Relaxed structures from a DFT study of CF on S's site in free-standing monolayer 2H-WS2

They can include metastable forms and reference structures, such as a clean host or a free molecule. Learned potentials proposed many of the starting structures, and made any amorphous part.

A slab (CFS71W36, charge +1), relaxed in rev-vdW-DF2:
109
Lattice="19.0394 0 0 -9.5197 16.4886 0 0 0 19" pbc="T T F"
S -0.003 1.829 7.435
S 3.186 1.837 7.501
S 6.354 1.834 7.549
S 15.863 1.823 7.523
S -1.595 4.614 7.48
S 1.602 4.597 7.489
S 4.767 4.581 7.546
S 14.268 4.58 7.539
S -3.177 7.334 7.544
S 0.002 7.341 7.532
S 3.18 7.335 7.546
S -1.587 10.086 7.546
S -6.345 12.82 7.546
S -3.166 12.823 7.549
S 9.516 12.814 7.538
S -7.903 15.552 7.489
S -4.746 15.567 7.535
S 4.743 15.563 7.539
S 7.916 15.571 7.519
S 9.518 1.831 7.559
S 12.689 1.835 7.552
S 7.934 4.581 7.56
S 11.104 4.578 7.56
S 6.35 7.328 7.559
S 9.516 7.324 7.56
S 12.688 7.332 7.553
S -4.762 10.075 7.552
S 1.593 10.082 7.551
S 4.76 10.075 7.557
S 7.93 10.074 7.559
S 11.108 10.071 7.554
S 0.001 12.825 7.555
S 3.172 12.827 7.558
S 6.347 12.82 7.552
S -1.582 15.576 7.556
S 1.589 15.573 7.56
W 1.559 2.749 9.034
W -1.544 2.78 9.049
W 0.034 0.018 9.052
W 6.343 0.004 9.124
W 9.522 0 9.136
W 12.7 0.006 9.13
W 4.745 2.739 9.111
W 7.932 2.747 9.136
W 11.105 2.744 9.135
W 14.294 2.747 9.113
W -0.005 5.476 9.077
W 3.161 5.487 9.107
W 6.343 5.496 9.132
W 9.52 5.495 9.138
W 12.696 5.5 9.127
W 15.871 5.48 9.102
W -4.759 8.242 9.127
W 1.589 8.244 9.119
W 4.76 8.242 9.133
W 7.934 8.244 9.138
W 11.102 8.242 9.134
W -1.585 8.25 9.115
W -6.347 10.995 9.128
W -3.175 10.992 9.127
W 0.002 10.99 9.129
W 3.176 10.994 9.134
W 6.343 10.993 9.134
W 9.523 10.992 9.127
W -4.755 13.741 9.12
W -1.586 13.743 9.131
W 1.584 13.739 9.135
W 4.767 13.743 9.13
W 7.942 13.753 9.112
W 11.093 13.751 9.104
W -6.358 16.487 9.086
W 6.33 16.476 9.106
C -0.057 1.777 10.203
S 3.104 1.836 10.651
S 6.329 1.832 10.701
S 9.518 1.83 10.714
S 12.711 1.84 10.704
S 15.93 1.84 10.657
S 1.556 4.53 10.656
S -1.56 4.551 10.67
S 4.741 4.569 10.691
S 7.927 4.58 10.712
S 11.114 4.579 10.709
S 14.292 4.575 10.692
S -3.162 7.313 10.687
S -0.002 7.299 10.676
S 3.163 7.315 10.696
S 6.344 7.324 10.712
S 9.518 7.326 10.715
S 12.697 7.329 10.707
S -4.761 10.075 10.704
S -1.586 10.073 10.702
S 1.587 10.069 10.704
S 4.758 10.074 10.712
S 7.934 10.083 10.709
S 11.109 10.079 10.707
S -6.357 12.841 10.691
S -3.175 12.826 10.704
S -0.003 12.82 10.709
S 3.177 12.828 10.709
S 6.363 12.837 10.702
S 9.521 12.835 10.693
S -7.948 15.61 10.672
S -4.782 15.582 10.686
S -1.593 15.576 10.707
S 1.594 15.574 10.709
S 4.767 15.575 10.706
S 7.966 15.618 10.663
F -0.053 1.789 11.565

A slab (CFS71W36, net moment 1 μB), relaxed in rev-vdW-DF2:
109
Lattice="19.0394 0 0 -9.5197 16.4886 0 0 0 19" pbc="T T F"
S -0.001 1.83 7.429
S 3.185 1.83 7.508
S 15.857 1.826 7.514
S -1.595 4.608 7.488
S 1.596 4.603 7.49
S 4.765 4.58 7.545
S 14.273 4.58 7.544
S -3.177 7.334 7.546
S 0.001 7.343 7.534
S 3.178 7.334 7.547
S -6.344 12.82 7.549
S 9.519 12.817 7.54
S -7.908 15.558 7.499
S -4.745 15.566 7.537
S 4.745 15.565 7.538
S 7.912 15.563 7.507
S 6.352 1.833 7.55
S 9.52 1.831 7.562
S 12.689 1.833 7.552
S 7.934 4.58 7.563
S 11.105 4.579 7.563
S 6.349 7.329 7.56
S 9.519 7.326 7.564
S 12.69 7.329 7.559
S -4.761 10.076 7.557
S -1.588 10.083 7.552
S 1.589 10.083 7.553
S 4.76 10.076 7.559
S 7.931 10.074 7.56
S 11.108 10.073 7.559
S -3.168 12.823 7.554
S 0 12.826 7.558
S 3.17 12.824 7.557
S 6.345 12.821 7.551
S -1.583 15.574 7.558
S 1.585 15.573 7.56
W 0.009 0.026 9.047
W -1.547 2.759 9.043
W 1.552 2.751 9.038
W 6.343 0.003 9.126
W 9.52 0 9.137
W 12.698 0.003 9.128
W 4.746 2.741 9.11
W 7.93 2.746 9.136
W 11.109 2.745 9.137
W 14.294 2.743 9.112
W -3.163 5.485 9.105
W -0.002 5.482 9.079
W 3.161 5.487 9.106
W 6.342 5.495 9.131
W 9.52 5.494 9.14
W 12.698 5.496 9.131
W -4.758 8.242 9.131
W -1.586 8.246 9.119
W 1.587 8.245 9.12
W 4.758 8.242 9.133
W 7.933 8.244 9.138
W 11.106 8.244 9.138
W -6.346 10.995 9.131
W -3.174 10.993 9.132
W 0 10.991 9.131
W 3.174 10.993 9.133
W 6.345 10.995 9.133
W 9.52 10.996 9.129
W -4.759 13.742 9.123
W -1.586 13.741 9.133
W 1.586 13.741 9.135
W 4.762 13.743 9.126
W -7.941 13.753 9.106
W 7.94 13.753 9.109
W -6.35 16.483 9.09
W 6.342 16.481 9.096
C -0.016 1.789 10.2
S 3.104 1.835 10.651
S 6.326 1.833 10.701
S 9.519 1.831 10.713
S 12.713 1.835 10.703
S 15.934 1.837 10.653
S -1.556 4.538 10.663
S 1.555 4.532 10.658
S 4.74 4.569 10.69
S 7.926 4.578 10.711
S 11.114 4.578 10.711
S 14.298 4.571 10.691
S -3.162 7.312 10.693
S 0 7.302 10.678
S 3.162 7.313 10.695
S 6.342 7.325 10.71
S 9.519 7.327 10.715
S 12.698 7.326 10.71
S -4.76 10.076 10.707
S -1.586 10.071 10.704
S 1.586 10.07 10.704
S 4.759 10.075 10.709
S 7.934 10.083 10.709
S 11.107 10.082 10.708
S -6.358 12.841 10.695
S -3.177 12.827 10.706
S -0.001 12.822 10.709
S 3.178 12.828 10.708
S 6.36 12.841 10.698
S 9.52 12.841 10.692
S -7.959 15.617 10.665
S -4.778 15.581 10.69
S -1.593 15.575 10.707
S 1.593 15.575 10.709
S 4.774 15.579 10.697
S 7.964 15.619 10.662
F -0.012 1.804 11.571

A slab (CFS71W36, charge -1), relaxed in rev-vdW-DF2:
109
Lattice="19.0394 0 0 -9.5197 16.4886 0 0 0 19" pbc="T T F"
S 0.001 1.831 7.418
S 3.195 1.822 7.501
S 15.846 1.823 7.502
S -1.588 4.603 7.501
S 1.588 4.604 7.502
S 4.762 4.581 7.547
S 14.278 4.581 7.547
S 0 7.346 7.538
S 9.52 12.823 7.547
S -7.914 15.56 7.502
S -4.744 15.564 7.538
S 4.745 15.564 7.538
S 7.913 15.559 7.502
S 6.353 1.831 7.552
S 9.52 1.832 7.566
S 12.688 1.831 7.552
S 7.934 4.58 7.566
S 11.105 4.58 7.566
S -3.175 7.334 7.552
S 3.175 7.334 7.552
S 6.347 7.329 7.566
S 9.52 7.328 7.571
S 12.692 7.33 7.566
S -4.76 10.077 7.566
S -1.587 10.082 7.561
S 1.587 10.082 7.56
S 4.76 10.076 7.566
S 7.932 10.076 7.566
S 11.107 10.076 7.566
S -6.342 12.82 7.553
S -3.169 12.821 7.561
S 0 12.824 7.564
S 3.169 12.822 7.561
S 6.343 12.82 7.553
S -1.582 15.57 7.561
S 1.582 15.57 7.561
W 0 0.037 9.038
W -1.553 2.729 9.038
W 1.556 2.729 9.038
W 3.172 0.001 9.088
W 6.345 -0.001 9.127
W 9.52 -0.001 9.139
W 12.695 -0.001 9.127
W 15.867 0.001 9.088
W 4.745 2.741 9.109
W 7.929 2.745 9.138
W 11.111 2.745 9.138
W 14.295 2.741 9.109
W -3.159 5.487 9.109
W -0.001 5.495 9.088
W 3.159 5.487 9.109
W 6.34 5.493 9.134
W 9.52 5.494 9.143
W 12.699 5.493 9.135
W -4.755 8.242 9.138
W -1.585 8.243 9.127
W 1.585 8.243 9.127
W 4.755 8.242 9.138
W 7.931 8.245 9.143
W 11.108 8.246 9.143
W -6.346 10.997 9.138
W -3.172 10.993 9.139
W 0 10.992 9.138
W 3.172 10.993 9.139
W 6.346 10.997 9.138
W 9.519 11 9.135
W -4.76 13.743 9.127
W -1.587 13.74 9.138
W 1.587 13.74 9.138
W 4.76 13.743 9.127
W -7.934 13.758 9.109
W 7.934 13.757 9.109
C 0.002 1.832 10.197
S 3.108 1.833 10.656
S 6.324 1.832 10.7
S 9.52 1.831 10.713
S 12.716 1.832 10.7
S 15.932 1.833 10.656
S -1.555 4.523 10.656
S 1.554 4.523 10.655
S 4.737 4.567 10.691
S 7.925 4.577 10.713
S 11.114 4.577 10.713
S 14.303 4.567 10.691
S -3.161 7.308 10.7
S 0 7.307 10.69
S 3.161 7.309 10.7
S 6.34 7.323 10.713
S 9.52 7.328 10.718
S 12.7 7.323 10.713
S -4.759 10.076 10.713
S -1.586 10.07 10.71
S 1.586 10.07 10.711
S 4.759 10.077 10.713
S 7.934 10.085 10.714
S 11.105 10.085 10.714
S -6.357 12.845 10.701
S -3.178 12.828 10.711
S 0 12.824 10.714
S 3.178 12.829 10.71
S 6.357 12.844 10.701
S 9.519 12.852 10.692
S -7.966 15.63 10.655
S -4.779 15.584 10.69
S -1.593 15.575 10.711
S 1.593 15.575 10.71
S 4.779 15.583 10.69
S 7.967 15.63 10.656
F 0 1.833 11.582
